According to rev-vdW-DF2, N2* on the Mo/N-terminated β-Mo2N(001) surface has a change in zero-point vibrational energy (ZPVE) upon adsorption of 0.06 eV, a Bader charge on the adsorbate (net) of -1.32 e, a work function change upon adsorption at one adsorbate per 1.08 nm² of 0.29 eV and a harmonic ν_max of the adsorbate of 1045 cm^-1.
At the rev-vdW-DF2 level, AlCl_ads on molybdenum (111) (remark: some starts fell apart, so it may be short-lived) shows a change in zero-point vibrational energy (ZPVE) upon adsorption of 0.04 eV, a Bader charge on the adsorbate (net) of 0.03 e, a work function change upon adsorption at one adsorbate per 1.2 nm² of 0.21 eV and a harmonic ν_max of the adsorbate of 329 cm^-1.
At the rev-vdW-DF2 level, SiClF3 adsorbed on Ni-terminated δ-Ni2Si(100) (axes b < a < c) shows a change in zero-point vibrational energy (ZPVE) upon adsorption of 0.02 eV, a Bader charge on the adsorbate (net) of -0.02 e, a work function change upon adsorption at one adsorbate per 1.05 nm² of -0.40 eV and a harmonic ν_max of the adsorbate of 975 cm^-1.
At the rev-vdW-DF2 level, cyclo-[CH(SiCl3)CHCHCHCH] on Si-terminated Mo3Si(110) shows a change in zero-point vibrational energy (ZPVE) upon adsorption of -0.01 eV, a Bader charge on the adsorbate (net) of -0.71 e, a work function change upon adsorption at one adsorbate per 1.35 nm² of 0.15 eV and a harmonic ν_max of the adsorbate of 3103 cm^-1.